| formula | space group | method | lowest zone-center optical phonon frequency (negative if imaginary) [cm-1] |
|---|---|---|---|
| La2ScFeO6 | No. 123 | PET-OMat-S (machine-learned potential) | -129.7 |
| K2TeBr3I3 | No. 160 | PET-OMat-S (machine-learned potential) | -35.19 |